Calculated properties

Compound, Space group, Case, expt., Functional, Remark, Result
ordered AlP0.8As0.2, I-4, -, -, PBEsol, -, harmonic average of the effective mass of holes over crystal directions 0.326 m0; GH 44.41 GPa; Hill-averaged Young's modulus 113.2 GPa; elastic constant C11 133.9 GPa; elastic constant C12 53.87 GPa
GeS, -, "sheet, +2.4% biaxial strain in its plane", -, PBE, doubtful: it relaxed to a cell whose proportions differ from the given one's by over 8%, conduction band minimum below the vacuum level 3.27 eV
ordered In0.75Al0.25N, C2/m, -, -, PBE, -, cell length a 10.72 Å; unit cell dimension b 3.220 Å; c-axis length 5.615 Å; density 7.438 g cm⁻³; mean nearest-neighbour distance 2.204 Å; conventional unit cell angle β 100.1 deg
V2O3, R-3m, -, V2O3 (R-3c): formation enthalpy = -2.52 eV/atom (298 K), PBE+rVV10L, doubtful: it includes the strain energy of another functional's geometry, E_form -2.00 eV/atom
Pb2ZnS2Se, P-3m1, -, -, PBEsol, -, E_form -0.47 eV/atom
Na2OSe, P63mc, -, -, LDA, -, calculated E_gap 0.00 eV
ordered ZnSi0.25Ge0.75N2, P1, -, -, PET-OMAD-S (machine-learned potential), -, cell volume per atom 11.6 A^3/atom
WMoSe4, P-6m2, +1.2% biaxial strain in the (0001) plane, -, PBE+D3(BJ), doubtful, total (electronic + ionic) dielectric constant 14.1